Crystal & Case & Functional & Remark & C 1s binding energy (referenced to the vacuum level of the adsorbate-free surface, calibrated to one measured line) [eV] \\
\hline
hydroxylated m-HfO2(-111) with terminal and bridging OH coverages of 2.3 and 2.3 nm⁻² & C atom (bonded to O and S, and to O of the surface) of intact adsorbed COS, coverage 0.76 × 10¹⁴ cm⁻² & HSE06 ΔSCF on r2SCAN+rVV10 geometries & its lab check passed, but had no case like this; at best metastable, as a reacted form is lower; less sure, as electrons probably drifted into a level that the hole pulls down & 294.12 \\